DFT results

formula; space group; functional; result
Ti6GaC4; Cmcm; PBEsol+DMFT at 600 K with a fixed double counting, paramagnetic; "DMFT-calculated electronic gap of the paramagnet 0.0 eV; DMFT mass renormalization 1.14; DMFT electronic specific heat coefficient per formula unit 14.6 mJ/(mol K²); largest equal-time local moment ⟨m_z²⟩^(1/2) from dynamical mean-field theory (DMFT) 1.58 Bohr magnetons; largest persistent on-site moment along one axis in the paramagnetic DMFT solution 0.18 Bohr magnetons"
monoclinic MnW(PO4)2; P2_1/m; r2SCAN+U; "mass density 4.85 g/cm3; decomposition energy (negative if stable) 56 meV/atom"
NiCrTiS4; Cm; r2SCANh; computed band gap 0.9 eV
Fe15O16; P1; the RPA on the spins' coupling (on r2SCAN+U's orbitals); RPA energy gain of ferromagnetic over antiparallel alignment -53 meV per magnetic atom